We ran r2SCAN on Ti2CN [P4/mmm] (remark: doubtful: it includes the strain energy of another functional's geometry) and found that its energy of mixing ΔE$_{mix}$ (reference states: TiC and TiN, both in space group Fm-3m) is -41.11 meV/atom.